Calculated properties

When MgSc2Te4 (Fd-3m) is calculated with r²SCAN, the CBM shift per unit temperature at 300 K excluding lattice expansion is 0.03 meV/K, the zero-point renormalization of the conduction band minimum at fixed lattice parameters is -20 meV and the conduction band edge shift at 300 K (fixed lattice) is -7 meV.
When LaYV2O8 (I-4m2) is calculated with r²SCAN, the CBM shift per unit temperature at 300 K excluding lattice expansion is -0.17 meV/K, the zero-point renormalization of the conduction band minimum at fixed lattice parameters is -193 meV and the conduction band edge shift at 300 K (fixed lattice) is -216 meV.
We ran r²SCAN on alpha-Ga2O3 (#167) and found that its slope of the VB edge energy vs. temperature at T = 300 K in a fixed cell is 0.35 meV/K, its VBM ZPR (fixed lattice) is 286 meV and its electron–phonon renormalisation of the valence band maximum at 300 K with fixed lattice parameters is 336 meV.
When Br2 Cl1 K1 Mg1 (#11) is calculated with r²SCAN, the CBM shift per unit temperature at 300 K excluding lattice expansion is -0.50 meV/K, the zero-point renormalization of the conduction band minimum at fixed lattice parameters is -103 meV and the conduction band edge shift at 300 K (fixed lattice) is -214 meV.
We ran r²SCAN on ZnAl2GeN4 (I-42m) and found that its CBM shift per unit temperature at 300 K excluding lattice expansion is -0.17 meV/K, its zero-point renormalization of the conduction band minimum at fixed lattice parameters is -121 meV and its conduction band edge shift at 300 K (fixed lattice) is -146 meV.
We ran r²SCAN on alpha-AlF3 (#167) and found that its slope of the VB edge energy vs. temperature at T = 300 K in a fixed cell is 0.62 meV/K, its VBM ZPR (fixed lattice) is 656 meV and its electron–phonon renormalisation of the valence band maximum at 300 K with fixed lattice parameters is 748 meV.
When Ge1 O1 (#29) is calculated with r²SCAN, the CBM shift per unit temperature at 300 K excluding lattice expansion is -0.45 meV/K, the zero-point renormalization of the conduction band minimum at fixed lattice parameters is -149 meV and the conduction band edge shift at 300 K (fixed lattice) is -239 meV.
When chalcopyrite ZnSiP2 is calculated with r²SCAN, the slope of the VB edge energy vs. temperature at T = 300 K in a fixed cell is 0.11 meV/K, the VBM ZPR (fixed lattice) is 30 meV and the electron–phonon renormalisation of the valence band maximum at 300 K with fixed lattice parameters is 48 meV.